HSE predicts that K3 Lu1 O6 (R32, No. 155) has a calculated Eg of 3.99 eV.
HSE predicts that Lu2O2(CN2) (P-3m1) has a calculated Eg of 5.16 eV.
HSE predicts that BPS3 (P212121) has a calculated Eg of 3.45 eV.
r²SCAN+rVV10 gives Ag2 Te1 (P2₁2₁2₁, No. 19) a calculated Eg of 0.21 eV. Measurements on Ag2 Te1 (P21/c) find a band gap of 0.06 eV.
PBE0 gives F4 I1 K1 (I4/mcm, No. 140) a calculated Eg of 5.35 eV.
r²SCAN predicts that As1 Bi1 Mn2 Ni2 (I4̄2d, No. 122) has a calculated Eg of 0.00 eV.
HSE predicts that B2 K1 O6 P1 (Fdd2, No. 43) has a calculated Eg of 8.56 eV.
HSEsol gives Rb1 Se3 Ta1 (P6₃mc, No. 186) a calculated Eg of 0.31 eV.
r²SCAN gives B1 S3 Y1 (P2₁/c, No. 14) a calculated Eg of 2.27 eV.
r²SCAN gives Au2 Bi1 Pm1 (Fm3̄m, No. 225) (remark: 4f levels left out) a calculated Eg of 0.00 eV.
r²SCAN gives C1 Cl1 N2 Sc1 (Cmmm, No. 65) a calculated Eg of 2.60 eV.
GGA-PBE gives Bi4 Gd3 Ni3 (I4̄3d, No. 220) a calculated Eg of 0.00 eV.
HSE predicts that fluorite-type MgH₂ has a calculated Eg of 0.00 eV.
HSE gives NaLiAuSb (Pmmn) a calculated Eg of 0.30 eV.
HSE gives As2 In1 Tl3 (P1̄, No. 2) a calculated Eg of 0.00 eV.
r²SCAN+rVV10 gives Au6 Mg1 Sb1 (P4/mmm, No. 123) a calculated Eg of 0.00 eV.